Compound, System, Theory, Remark, Result
bare TiN(100), "reaction [C3H4F3S]* + Ru(EtCp)2 → EtCp* + [C3H4F3S]Ru(EtCp) (Ru(EtCp)2 = bis(ethylcyclopentadienyl)ruthenium) at a full inhibitor layer of CF3C2H4SH (bound by CF3C2H4SH → C3H4SF3* + ½ H2; 5.6 per nm²), less one molecule per cell,, 1.78 nm² cell", optB88-vdW//r2SCAN+rVV10, "not checked against measurements; from a constrained structure, not a true saddle", transition-state energy (relative to the separated reactants) 5.44 eV; activation barrier (from the adsorbed state) 6.39 eV
amorphous-like RuO₂ layer on Ru(0001) with 3.8 surface OH per nm² (modelling Ru's native oxide), "reaction Ru(EtCp)2 → C14H17Ru* + H* (by C-H scission; Ru(EtCp)2 = bis(ethylcyclopentadienyl)ruthenium) at a full inhibitor layer of butanethiol (bound by BuSH + OH* → C4H9S* + H2O; 3.8 per nm²), less one molecule per cell,, 1.57 nm² surface unit cell", rev-vdW-DF2//r2SCAN+rVV10, not checked against measurements; an unconfirmed saddle; its electronic state is in doubt; one patch of a glass that a learned potential made; the reference layer relaxed to a lower form, "transition-state energy (relative to the separated reactants) 1.39 eV; activation barrier (from the adsorbed state) 2.22 eV; shift of the transition-state energy by the inhibitor (inhibited less uninhibited surface, each at its best site) 1.59 eV"